DFT results

Ag3Ga2Zn3 [#12]; DFT-HSE06; theoretical band gap: 0.0 eV
Sc3CuO [Cmcm]; DFT-r2SCAN; cell volume per atom: 16 Å^3/atom
AsIn3Sb2 [#115], Sn replacing In (Sn_In) (site 3 of 4), 1 in 12; DFT-HSE06; theoretical E_gap (HOMO-LUMO): 0.000 eV
Se6Ti2V [#12], 2D sheet, 1 layer; r2SCAN+D3(BJ); theoretical band gap: 0.0 eV
delafossite CuO2Sc [#166], As replacing O (As_O), 12.5% As; DFT-PBEsol; total spin magnetic moment of the cell: 0.936 μ_B; highest spin magnetic moment among all atomic sites: 0.167 μ_B
AlB2N3 [#6], neutral B vacancy (V_B) (site 1 of 4), 48-atom cell; DFT-PBEsol; total spin magnetic moment of the cell: 1 μ_B; highest spin magnetic moment among all atomic sites: 0.487 μ_B
Co2La4Sn5 [#12]; BLYP (remark: doubtful: it includes the strain energy of another functional's geometry); formation energy: -0.4 eV/atom
AuIn2Pd (1 1 0) [#225], 4.7 Å film; DFT-r2SCAN; surface energy per unit area: 0.6 J/m2
Ba2Au3Sn4Ge [P-4m2], neutral Ba vacancy, 30-atom cell; DFT-PBEsol; density of states within about 0.4 eV of the Fermi energy: 0.410 states/eV per atom
In5Sc4Ti (1 0 1) [#123], 9.3 Å film; DFT-PBEsol (remark: doubtful: two programs disagree under PBEsol); net spin moment: 0.0 μB/atom
CaO4Sn2 [#74], Sb replacing Sn (Sb_Sn) (6-fold site), 1 in 8; DFT-HSE06; theoretical largest energy gap near the Fermi level: 1.791 eV; theoretical E_gap (HOMO-LUMO): 0.000 eV
Zr2Ta2Rh [I4/mmm], (110) surface, 7.0 Å film; MACE-MPA-0 (machine-learned potential); surface energy per unit area: 1.9 J/m2